* WNb in Pm-3m, at 4 GPa: WC density of states N(E) averaged over approximately E_F ± 0.2 eV 0.583 states/eV per atom, average v_F 8.232 10⁵ m/s
* rhombohedral In₂PSb in R3m, uniaxial [0001] strain of +1.5%: DFT-r2SCAN density of states N(E) averaged over approximately E_F ± 0.2 eV 0.027 states/eV per atom
* hexagonal WMoCo₆ in P6̄m2, uniaxial [112̄0] strain of +2%: TPSS density of states N(E) averaged over approximately E_F ± 0.2 eV 0.647 states/eV per atom, spin polarization near E_F -20.01 %, largest on-site spin moment 0.424 Bohr magnetons
* fcc Ag: optB88-vdW density of states N(E) averaged over approximately E_F ± 0.2 eV 0.273 states/eV per atom, average v_F 14.13 10⁵ m/s, shear modulus (VRH average) 26.18 GPa, Hill Young's modulus E_H 71.64 GPa, second-order elastic constant C11 109.0 GPa, second-order elastic constant C12 81.50 GPa [experimental value: shear modulus 30.3 GPa (293 K, isotropic aggregate), Young's modulus 82.7 GPa (fcc), C11 120 GPa (fcc, single crystal, 298 K), C12 90 GPa (fcc, single crystal)]